DFT results

| formula | symmetry | case | method | remark | surface formation energy [J/m^2] |
|---|---|---|---|---|---|
| NaO3 | Imm2 | (100) surface, 9.3 Å film | LDA | doubtful: it includes the strain energy of another functional's geometry | 0.33 |
| LaHS2 | P21/m | (010) surface, 13.2 Å film | PBEsol | - | 0.54 |
| CoHfSi₂ | #63 | (001) facet, 3.9 Å film | HSEsol | doubtful: it includes the strain energy of another functional's geometry | 2.01 |
| NaCsTe | #129 | (100) facet, 10.5 Å film | PBEsol | - | 0.28 |
| Hf₆Si₂P | #189 | (10-10) facet, 12.4 Å film | PBEsol | - | 2.40 |
| PtNi4Cu4 | I4/mmm | (100) surface, 3.8 Å film | PBEsol | - | 2.32 |
| CoFeVTi | #216 | (110) facet, 4.1 Å film | PBEsol | - | 2.27 |
| CuSr₂O₂ClI | #107 | (100) facet, 5.9 Å film | HSE06 | doubtful: it includes the strain energy of another functional's geometry | 0.84 |
| Ir₈Mo | #139 | (100) facet, 4.1 Å film | SG4 | doubtful: it includes the strain energy of another functional's geometry | 3.43 |
| RbFrO₄ | #12 | (010) facet, 8.5 Å film | r2SCAN | - | 0.27 |
| Ba4AsP | P4/mmm | (101) surface, 13.2 Å film | WC | doubtful: it includes the strain energy of another functional's geometry | 0.39 |
| YCu4P2 | P42/mnm | (001) surface, 5.6 Å film | r2SCAN+SOC | doubtful: it includes the strain energy of another functional's geometry | 1.35 |
| LaYPdCu | F-43m | (110) surface, 10.0 Å film | r2SCAN+SOC | doubtful: it includes the strain energy of another functional's geometry | 0.84 |
| dimolybdenum nitride | #59 | (100) facet, 5.7 Å film | PBEsol | - | 2.82 |
| Ga₂Ag₃Sc₂ | #65 | (100) facet, 10.3 Å film | r2SCAN+D3(BJ)-ATM | doubtful: it includes the strain energy of another functional's geometry | 1.36 |
| FePtCu2 | P4mm | (110) surface, 3.8 Å film | MACE-MPA-0 (machine-learned potential) | - | 1.66 |
| Bi2OSF2 | Pmc21 | (110) surface, 3.4 Å film | HISS+SOC | doubtful: it includes the strain energy of another functional's geometry | 0.25 |
| La2AuZnSi2 | P-6m2 | (11-20) surface, 6.4 Å film | r2SCAN | - | 1.28 |
| hafnium monoboride | #63 | (100) facet, 10.5 Å film | PET-OMat-S (machine-learned potential) | - | 2.74 |
| AuVNb₂ | #123 | (110) facet, 4.6 Å film | CHGNet 0.3.0 (machine-learned potential) | - | 1.28 |
| lutetium(III) telluride | #70 | (001) facet, 12.6 Å film | WC | doubtful: it includes the strain energy of another functional's geometry | 0.43 |
| WTa₁₀ | #12 | (100) facet, 17.5 Å film | PET-MAD-S 1.6 (machine-learned potential) | - | 2.94 |
| HfPdNiAl | P-3m1 | (11-20) surface, 10.4 Å film | MACE-MPA-0 (machine-learned potential) | - | 1.66 |
| InAuZr | #189 | (10-10) facet, 6.2 Å film | r2SCAN | - | 1.57 |
| CaGa2Sn | Pnma | (100) surface, 10.7 Å film | AM05 | doubtful: it includes the strain energy of another functional's geometry | 0.65 |
| InZnZr₄C₂ | #187 | (11-20) facet, 8.3 Å film | BEEF-vdW | doubtful: it includes the strain energy of another functional's geometry | 1.84 |
| RhScAs | #189 | (10-10) facet, 5.7 Å film | PBEsol | - | 1.83 |
| BiCuAuIn | #156 | (11-20) facet, 6.5 Å film | MS-PBEl | doubtful: it includes the strain energy of another functional's geometry | 0.67 |
| Hg₂Cd₂STe₃ | #8 | (010) facet, 11.2 Å film | r2SCAN+D3(BJ) | doubtful: it includes the strain energy of another functional's geometry | 0.31 |
| Pd2AuBi4 | R-3m | (10-11) surface, 7.8 Å film | PBEsol | - | 0.56 |
| SnZnSc | #62 | (010) facet, 6.4 Å film | r2SCAN | - | 1.06 |
| InZnAgTi | #99 | (110) facet, 4.2 Å film | r2SCAN | - | 1.16 |